- D022 TaPt3 (I4/mmm): MACE-MPA-0 (machine-learned potential) Voigt–Reuss–Hill shear modulus 113.3 GPa, Young's modulus (Voigt–Reuss–Hill average) 301.5 GPa, C11 408.6 GPa, C12 253.5 GPa, C13 235.2 GPa, C33 410.7 GPa
- monoclinic LaSrO4 (Cm), biaxially strained by +2.25% in the (100) plane, cell otherwise fixed: PET-OMat-S (machine-learned potential) (remark: without LO-TO splitting) highest-frequency Γ mode without LO–TO splitting 1053 cm⁻¹
- RuWO4 (I41md): DFT (r2SCAN) a 6.763 Å, cell length c 5.731 Å, crystal density 8.843 g cm⁻³, avg. NN distance r_NN 1.927 Å
- MoGaB4 (P6/mmm): DFT (r2SCAN) mean atomic volume 9 Å^3/atom
- rock-salt KCl (Fm-3m), on the lattice of TlCl: PBE0 calculated E_g (direct) 7.191 eV; vs experiment: unstrained KCl (rock salt, Fm-3m): band gap 8.7 eV (mostly low-temperature values)
- SrCa3Cl4Br4 (Cm): hybrid DFT (HSE06) (remark: doubtful: it includes the strain energy of another functional's geometry) mixing energy relative to SrClBr and CaClBr in the P21/m structure 3.688 meV/atom
- thortveitite-type Sc2Ge2O7 (C2/m): SCAN0 calculated band gap 7.4 eV
- hexagonal BeLiAs (P63mc): PBEsol+D3(BJ) formation energy per atom -0.5 eV/atom
- Sc4HfTiIr6 (C2/m), -0.5% biaxial strain in the (100) plane: PET-OMat-S (machine-learned potential) frequency of the lowest Γ-point optical mode (negative values denote imaginary frequencies) 64.77 cm⁻¹
- trigonal NbTaSiC3 (P3m1): HISS calculated band gap 0.0 eV
- monoclinic Ga2InScN4 (C2/m): DFT (r2SCAN) mean distance d_avg of the 6 nearest atoms from the Ga site 2.151 Å
- rhombohedral InY2S (R-3m): DFT (r2SCAN) (remark: doubtful) ⟨v_F⟩ 4.697 10⁵ m/s